DFT results

crystal & system & theory & remark & In 3d core-level shift (CLS) from the mean In binding energy in the pristine film [eV] \\
\hline
InGaZnO4 in the amorphous phase & In atom (neighbours O at 2.04, 2.04, 2.14, 2.15 and 2.31 Å; nearest metal Ga at 2.84 Å; 2.7 Å from the defect) at interstitial H (charge +1; as a hydroxyl; nearest metals Ga at 2.4 Å, Ga at 2.6 Å, In at 2.7 Å, In at 2.8 Å and In at 2.8 Å) & LAK ΔSCF on r2SCAN geometries & not checked against measurements; a learned potential made the glass; without the cell's charged background, about 0.2 eV higher per unit of positive charge & 0.63 \\